First-principles data

Q: What does HSE06 on r²SCAN geometries give for a Zn atom (bonded to 4 O; 3.18 Å from the defect) at interstitial H (charge -1; as a hydroxyl; nearest metals Zn at 2.5 Å, In at 2.7 Å, Zn at 2.7 Å, Ga at 3.0 Å and Zn at 3.2 Å) in low-density a-InGaZnO4 model with ρ = 5.24 g·cm⁻³ (remark: such values missed their lab check; a learned potential made the glass; metals trap two of the electrons, and in HSE06 such forms are almost never as stable as charge +1; includes a lasting rearrangement of the glass)?
A: The ⁶⁷Zn quadrupole coupling constant (C_Q) is 18.5 MHz.